Simulation summary

CuAu2TaTe4 [I222] by HSE06 with spin-orbit coupling -> ΔE_g (smallest vertical gap minus band gap, HSE06 with SOC) 0.04 eV, E_g(HSE06) − E_g(HSE06+SOC) 0.05 eV
Pb5O6 [R3c] by HSE06 with spin-orbit coupling -> ΔE_g (smallest vertical gap minus band gap, HSE06 with SOC) 0.00 eV, E_g(HSE06) − E_g(HSE06+SOC) 0.12 eV
Ba3SiTeSe4 [I4/mcm] by HSE06 with spin-orbit coupling -> ΔE_g (smallest vertical gap minus band gap, HSE06 with SOC) 0.00 eV, E_g(HSE06) − E_g(HSE06+SOC) 0.05 eV
Mg3W4Se4S4Cl6 [P3] by HSE06 with spin-orbit coupling -> ΔE_g (smallest vertical gap minus band gap, HSE06 with SOC) 0.00 eV, E_g(HSE06) − E_g(HSE06+SOC) 0.33 eV
SrPb2S3 [C2/m] by HSE06 with spin-orbit coupling -> ΔE_g (smallest vertical gap minus band gap, HSE06 with SOC) 0.00 eV, E_g(HSE06) − E_g(HSE06+SOC) 0.50 eV
γ-indium monoselenide by HSE06 with spin-orbit coupling -> ΔE_g (smallest vertical gap minus band gap, HSE06 with SOC) 0.00 eV, E_g(HSE06) − E_g(HSE06+SOC) 0.03 eV
CuAlGeSiP4 [I-4] by HSE06 with spin-orbit coupling -> ΔE_g (smallest vertical gap minus band gap, HSE06 with SOC) 0.23 eV, E_g(HSE06) − E_g(HSE06+SOC) 0.01 eV
wurtzite-stannite Cu2CdGeS4 [Pmn21] by HSE06 with spin-orbit coupling -> ΔE_g (smallest vertical gap minus band gap, HSE06 with SOC) 0.00 eV, E_g(HSE06) − E_g(HSE06+SOC) 0.01 eV
ordered Mg0.5Hg0.5Te [Pmc2_1] by HSE06 with spin-orbit coupling -> ΔE_g (smallest vertical gap minus band gap, HSE06 with SOC) 0.00 eV, E_g(HSE06) − E_g(HSE06+SOC) 0.28 eV
chalcopyrite BeSiAs2 [I-42d] by HSE06 with spin-orbit coupling -> ΔE_g (smallest vertical gap minus band gap, HSE06 with SOC) 0.01 eV, E_g(HSE06) − E_g(HSE06+SOC) 0.10 eV
wurtzite boron phosphide by HSE06 with spin-orbit coupling -> ΔE_g (smallest vertical gap minus band gap, HSE06 with SOC) 1.92 eV, E_g(HSE06) − E_g(HSE06+SOC) 0.02 eV
luzonite Ga0.75Al0.25As by HSE06 with spin-orbit coupling -> ΔE_g (smallest vertical gap minus band gap, HSE06 with SOC) 0.00 eV, E_g(HSE06) − E_g(HSE06+SOC) 0.12 eV